Simulation summary

Within DFT-r2SCAN, a freestanding 3.09-nm-thick (10-10)-oriented thin film of hexagonal Os [P6<sub>3</sub>/mmc] (26 atomic layers, both faces Os-terminated and cut 0.79 Å above the next layer, 300 K, current along [1-210]) (remark: not checked against measurements; magnetic here, unlike the bulk, perhaps spuriously; functionals differ widely on its moments) is found to have a ballistic conductance per width (Fermi level shifted by -0.2 eV) of 43.1 G₀/nm, a ballistic conductance per width (Fermi level shifted by -0.1 eV) of 44.9 G₀/nm, a ballistic conductance per width (Fermi level shifted by +0.1 eV) of 44.4 G₀/nm and a ballistic conductance per width (Fermi level shifted by +0.2 eV) of 44.3 G₀/nm.